Computed values

gas-phase reaction AlBr2Cl → AlBr2 + Cl / ωB97M(2)//PBE0-D3(BJ) (remark: not checked against measurements) / reaction enthalpy at 298 K: 474.2 kJ/mol
reaction Ti(N(CH3)2)4(g) + 4 SiH3Cl(g) → TiSi2(s) + 4 CH3NCH2(g) + 2 SiCl2(g) + 8 H2(g) / rev-vdW-DF2 (remark: this method missed its lab check, putting depositions too far uphill) / electronic reaction energy: 7.17 eV / reaction free energy with each gas at 1 bar (200 °C): 0.68 eV / reaction free energy with each gas at 1 bar (300 °C): -0.47 eV / reaction free energy with each gas at 1 bar (400 °C): -1.64 eV
non-crystalline In-Ga oxide of metal composition In:Ga = 1:1, O atom (bonded to 3 In and 1 Ga; to 2 In and 1 Ga without the defect; 3.97 Å from the defect) at an O vacancy holding one H (charge +1; as H on metal; the missing O was bonded to 2 In and 1 Ga; nearest metals In at 1.8 Å, In at 2.0 Å, Ga at 2.8 Å, In at 3.6 Å and Ga at 3.7 Å) / DFT (r2SCAN) (remark: not checked against measurements; a learned potential made the glass; includes a lasting rearrangement of the glass; without the cell's charged background, about 0.2 eV higher per unit of positive charge; with the core hole its sign may differ) / initial-state O 1s binding-energy shift (relative to its element's mean in the defect-free film): -0.59 eV / initial-state O 1s binding-energy shift (relative to the same atom without the defect): -0.30 eV
aqueous equilibrium C6H11N3O2²⁺ ⇌ C6H10N3O2⁺ + H⁺, ligand, in any protonation state: L-histidinate / r²SCAN-D4/SMD//B3LYP-D4 with 12 explicit outer waters (remark: the method's mean absolute error on like measurements is 2.0 log units) / pKa at 25 °C: 0.4